Simulation summary

freestanding (110)-oriented rutile SnO2 (P42/mnm) film 6 cation layers thick, 2 Ga_Sn and 1 V_O in a bare 2×1 cell of 43 Å², dopants in the first subsurface cation layer
functional: r2SCAN+rVV10
remark: not checked against measurements
mean doping-induced bond-vector change in cation layer 1 from the dopant-side face: 0.11 angstrom
mean doping-induced bond-vector change in cation layer 2 from the dopant-side face: 0.51 angstrom
mean doping-induced bond-vector change in cation layer 3 from the dopant-side face: 0.05 angstrom
mean doping-induced bond-vector change in cation layer 4 from the dopant-side face: 0.01 angstrom
mean doping-induced bond-vector change in cation layer 5 from the dopant-side face: 0.00 angstrom
mean doping-induced bond-vector change in cation layer 6 from the dopant-side face: 0.01 angstrom

a free-standing (100) film of 6 cation layers cut from polar orthorhombic (Pca21) ZrO2, polar axis c, 1×2 cell, bare, doped with 1 Zn for Zr and 1 O vacancy per 51 Å² cell, dopants in the outermost cation layer
functional: r2SCAN+rVV10
remark: not checked against measurements
mean doping-induced bond-vector change in cation layer 1 from the dopant-side face: 0.59 angstrom
mean doping-induced bond-vector change in cation layer 2 from the dopant-side face: 0.24 angstrom
mean doping-induced bond-vector change in cation layer 3 from the dopant-side face: 0.08 angstrom
mean doping-induced bond-vector change in cation layer 4 from the dopant-side face: 0.02 angstrom
mean doping-induced bond-vector change in cation layer 5 from the dopant-side face: 0.01 angstrom
mean doping-induced bond-vector change in cation layer 6 from the dopant-side face: 0.01 angstrom

free-standing (001) slab of polar orthorhombic (Pca21) ZrO2 with 6 cation layers, c as the polar axis, per 1×2 cell of area 53 Å²: 1 Be replacing Zr in the innermost layers, 1 O missing, negative surface decorated with 2 H⁺ and positive surface with as many OH⁻
functional: r2SCAN+rVV10
remark: not checked against measurements
mean Δ bond vector, doped vs undoped, cation layer 1 from the positive end of the polarization: 0.02 angstrom
mean Δ bond vector, doped vs undoped, cation layer 2 from the positive end of the polarization: 0.04 angstrom
mean Δ bond vector, doped vs undoped, cation layer 3 from the positive end of the polarization: 0.18 angstrom
mean Δ bond vector, doped vs undoped, cation layer 4 from the positive end of the polarization: 0.56 angstrom
mean Δ bond vector, doped vs undoped, cation layer 5 from the positive end of the polarization: 0.55 angstrom
mean Δ bond vector, doped vs undoped, cation layer 6 from the positive end of the polarization: 0.49 angstrom

free-standing (010) slab of polar orthorhombic (Pca21) Hf0.5Zr0.5O2 with 6 cation layers, polar axis c, Hf and Zr in alternate planes, 2×1 cell, bare, doped with 2 N for O and 1 O vacancy per 53 Å² cell, dopants in the outermost cation layer
functional: r2SCAN+rVV10
remark: not checked against measurements
mean doping-induced bond-vector change in cation layer 1 from the dopant-side face: 0.52 angstrom
mean doping-induced bond-vector change in cation layer 2 from the dopant-side face: 0.37 angstrom
mean doping-induced bond-vector change in cation layer 3 from the dopant-side face: 0.42 angstrom
mean doping-induced bond-vector change in cation layer 4 from the dopant-side face: 0.26 angstrom
mean doping-induced bond-vector change in cation layer 5 from the dopant-side face: 0.08 angstrom
mean doping-induced bond-vector change in cation layer 6 from the dopant-side face: 0.03 angstrom

a free-standing (101) film of 6 cation layers cut from tetragonal (P42/nmc) Hf0.5Zr0.5O2, indexed on a 3.6 × 3.6 × 5.2 Å cell, Hf and Zr in alternate planes, with 2 H2O taken up on each face, doped with 2 La for Hf and 1 O vacancy per 45 Å² cell, dopants in the middle layers
functional: r2SCAN+rVV10
remark: not checked against measurements; the doped film is only metastable; sensitive to the arrangement of H
mean doping-induced bond-vector change in cation layer 1 from the face with the higher pre-doping vacuum level: 0.06 angstrom
mean doping-induced bond-vector change in cation layer 2 from the face with the higher pre-doping vacuum level: 0.22 angstrom
mean doping-induced bond-vector change in cation layer 3 from the face with the higher pre-doping vacuum level: 0.50 angstrom
mean doping-induced bond-vector change in cation layer 4 from the face with the higher pre-doping vacuum level: 0.32 angstrom
mean doping-induced bond-vector change in cation layer 5 from the face with the higher pre-doping vacuum level: 0.11 angstrom
mean doping-induced bond-vector change in cation layer 6 from the face with the higher pre-doping vacuum level: 0.06 angstrom

a free-standing (100) film of 6 cation layers cut from polar orthorhombic (Pca21) ZrO2, polar axis c, 1×2 cell, bare, doped with 2 Gd for Zr and 1 O vacancy per 51 Å² cell, dopants in the outermost cation layer
functional: r2SCAN+rVV10
remark: not checked against measurements; the doped film is only metastable
mean doping-induced bond-vector change in cation layer 1 from the dopant-side face: 0.85 angstrom
mean doping-induced bond-vector change in cation layer 2 from the dopant-side face: 0.27 angstrom
mean doping-induced bond-vector change in cation layer 3 from the dopant-side face: 0.10 angstrom
mean doping-induced bond-vector change in cation layer 4 from the dopant-side face: 0.05 angstrom
mean doping-induced bond-vector change in cation layer 5 from the dopant-side face: 0.03 angstrom
mean doping-induced bond-vector change in cation layer 6 from the dopant-side face: 0.02 angstrom

M-phase (P21/c) HfO2 (-111) film with 6 layers of metal ions and vacuum on both sides, 2 H2O on each face, 2 La_Hf + 1 V_O per 44 Å² cell, dopants in the subsurface cation layer
functional: r2SCAN+rVV10
remark: not checked against measurements
mean doping-induced bond-vector change in cation layer 1 from the dopant-side face: 0.51 angstrom
mean doping-induced bond-vector change in cation layer 2 from the dopant-side face: 0.55 angstrom
mean doping-induced bond-vector change in cation layer 3 from the dopant-side face: 0.15 angstrom
mean doping-induced bond-vector change in cation layer 4 from the dopant-side face: 0.06 angstrom
mean doping-induced bond-vector change in cation layer 5 from the dopant-side face: 0.03 angstrom
mean doping-induced bond-vector change in cation layer 6 from the dopant-side face: 0.02 angstrom

free-standing α-Al2O3(10-10) slab (corundum, R-3c) with 8 cation layers, indexing cell 4.8 × 4.8 × 13.0 Å, 2×1 surface supercell, bare faces, 2 Mg-for-Al and 1 O vacancy per 123 Å² cell, dopants in the second cation layer from the surface
functional: r2SCAN+rVV10
remark: not checked against measurements; includes a move of the O vacancy to the surface
mean doping-induced bond-vector change in cation layer 1 from the dopant-side face: 0.30 angstrom
mean doping-induced bond-vector change in cation layer 2 from the dopant-side face: 0.47 angstrom
mean doping-induced bond-vector change in cation layer 3 from the dopant-side face: 0.12 angstrom
mean doping-induced bond-vector change in cation layer 4 from the dopant-side face: 0.06 angstrom
mean doping-induced bond-vector change in cation layer 5 from the dopant-side face: 0.03 angstrom
mean doping-induced bond-vector change in cation layer 6 from the dopant-side face: 0.02 angstrom